HSEsol run on Co5Pt2 (C2/m), (001) surface, 17.1 Å film (remark: doubtful: it includes the strain energy of another functional's geometry) finished: surface energy = 1.8 J/m²
r²SCAN+rVV10 run on Hf6C3N2O (C2/m), (100) surface, 13.7 Å film finished: density of states within about 0.2 eV of the Fermi level = 0.224 states/eV per atom
PET-OMat-S (machine-learned potential) run on Sc2SbTe (P6_3/mmc) finished: volume = 26 Å³ per atom
HSE run on Pd4Mo (I4/m), neutral interstitial hydrogen atom (H_i), 30-atom cell, Pd-rich (remark: doubtful: it includes the strain energy of another functional's geometry) finished: formation energy = 0.0 eV
HSE run on PtTeCl2 (P-1) finished: computed band gap = 1.8 eV
SG4 run on Al4ScLa (C2/m), neutral scandium on the lanthanum site (Sc_La), 36-atom cell, from the pure elements (remark: doubtful: it includes the strain energy of another functional's geometry) finished: formation energy = 0.2 eV
GGA-PBEsol run on Nb2Ba3O7 (I4/mmm), iron substituting for niobium (Fe_Nb), 1 in 4 finished: density of states within about 0.4 eV of the Fermi level = 0.208 states/eV per atom, spin polarisation near the Fermi level = -58.40 %, net spin moment of the cell = 3.72 μB, largest spin moment on one atom = 3.545 μB
r²SCAN run on RhY2Si2, (100) slab, about 13 Å thick (on the ordered crystal's own axes), with Lu for the outermost Y finished: work function = 3.6 eV
optB86b-vdW run on Sb4Te3 (C2/m), molybdenum substituting for antimony (Mo_Sb) (site 4 of 4), 1 in 24 (remark: doubtful: it includes the strain energy of another functional's geometry) finished: substitution energy = 1.2 eV
OFR2 run on lithium (Immm), hafnium at a substitutional site (Hf_Li), 1 in 48 finished: density of states within about 0.4 eV of the Fermi level = 0.515 states/eV per atom
optB88-vdW run on Al5ScN6 (P31m), neutral vacancy on the aluminum sublattice (V_Al) (site 2 of 2), 36-atom cell finished: net spin moment of the cell = 3.001 μB, largest spin moment on one atom = 0.451 μB
mTASK run on In3RhMg12 (P4/mmm) finished: density of states within about 0.4 eV of the Fermi level = 0.316 states/eV per atom
r²SCAN run on Y2Cu2Ga (Cmmm), (110) surface, 7.7 Å film finished: work function = 3.0 eV
DD-PBE0 run on monoclinic ZrO2 (P21/c), V substituting for Zr, 1 in 8 (remark: doubtful: differences from other cells or methods may come from unequal k-meshes, smearings or other settings) finished: largest spin moment on one atom = 0.807 μB
AM05 run on PdMgSrGe2 (I-4m2), indium substituting for palladium (In_Pd), 1 in 5 (remark: doubtful: it includes the strain energy of another functional's geometry) finished: substitution energy = 0.7 eV
r²SCAN run on Y2Ba2O5 (C2/m) finished: hole mass (harmonic mean over directions) = 1.378 m_e, shear modulus (Hill average) = 44.47 GPa, Young's modulus (Hill average) = 117.3 GPa, Poisson's ratio (Hill average) = 0.319, longitudinal speed of sound in a polycrystal = 5.443 km/s, transverse speed of sound in a polycrystal = 2.804 km/s
r²SCAN-L run on Zr3NbC2N2 (R-3m), W substituting for Nb, 1 in 4 finished: density of states within about 0.4 eV of the Fermi level = 0.314 states/eV per atom
vdW-DF2 run on BiCa4Te2I (I4/mmm) (remark: doubtful: it includes the strain energy of another functional's geometry) finished: formation energy = -1.5 eV per atom
HSE run on Al4Pt4Ba, (101) slab, about 8 Å thick (on the ordered crystal's own axes), with Zn for the outermost Al finished: work function = 4.2 eV
GGA-PBEsol run on Al6Cu2CoRh (P3m1), mercury substituting for aluminum (Hg_Al) (next to 6 Al, 1 Co, 1 Cu and 3 Rh), 1 in 18 finished: density of states within about 0.4 eV of the Fermi level = 0.386 states/eV per atom
HSE run on KMnSbI6 (P312) finished: volume = 44 Å³ per atom
r²SCAN+SOC run on TaZrHfSi6 (P2), neutral hafnium on the tantalum site (Hf_Ta), 36-atom cell, from the pure elements (remark: doubtful: it includes the strain energy of another functional's geometry) finished: formation energy = 0.0 eV
r²SCAN+D3(BJ)-ATM run on Li4IrO4 (I4/m) (remark: not the ground state; doubtful) finished: hole mass (harmonic mean over directions) = 0.889 m_e
vdW-DF run on AuAgSn2 (P21/m), (001) surface, 14.1 Å film (remark: doubtful) finished: density of states within about 0.2 eV of the Fermi level = 0.370 states/eV per atom
vdW-DF-C09 run on Nb2PtTe6 (C2/m) finished: density of states within about 0.2 eV of the Fermi level = 0.274 states/eV per atom
r²SCAN+D4 run on SrSiAs2O8(100) slab (C2/m), 11.8 Å film finished: work function = 7.5 eV
HSE run on Sc2Si3(100) slab (Fdd2), 4.5 Å film finished: density of states within about 0.2 eV of the Fermi level = 0.447 states/eV per atom
HSE run on kesterite CZTSe, lutetium substituting for tin (Lu_Sn), 1 in 4 (remark: doubtful) finished: computed widest gap near the Fermi level = 0.993 eV [expt.: undoped Cu2ZnSnSe4 (kesterite, I-4): band gap = 1.05 eV (300 K, direct)]
GGA-PBEsol run on V3WTa2C6 (P-1), chromium substituting for vanadium (Cr_V) (site 2 of 2), 1 in 6 finished: substitution energy = 1.3 eV
vdW-DF-C09 run on eta-AuSn4 (Ccce), (010) surface, 5.9 Å film (remark: doubtful) finished: density of states within about 0.2 eV of the Fermi level = 0.539 states/eV per atom
SCAN run on Zr5Sc3Pb8 (Cm) finished: density of states within about 0.4 eV of the Fermi level = 0.476 states/eV per atom
r²SCAN run on potassium chromium disulfide (P-3m1) finished: net magnetic moment = 0.8 μB per atom